Simulation summary

Compound & Symmetry & Functional & Mean distance from the Pb site to its 8 nearest neighbours [Å] \\
\hline
PtNi$_{3}$Pb$_{2}$Si$_{2}$ & Pm, no. 6 & DFT (PBE) & 2.940 \\